DFT results

* NH$_{3}$ on Rh(211), 1.07 nm² cell: optB88-vdW//rev-vdW-DF2 (remark: at best metastable in rev-vdW-DF2) mean adsorption energy per adsorbate at 8.4 per nm² (negative values mean binding) -0.64 eV, mean adsorption energy per adsorbate at 9.4 per nm² (negative values mean binding) -0.54 eV
* AlF on Ru(0001), 1.02 nm² cell: RPBE//rev-vdW-DF2 (remark: not checked against measurements; at best metastable in rev-vdW-DF2; lies above a mixture of thinner and denser layers in rev-vdW-DF2) mean adsorption energy per adsorbate at 12.8 per nm² (negative values mean binding) -2.51 eV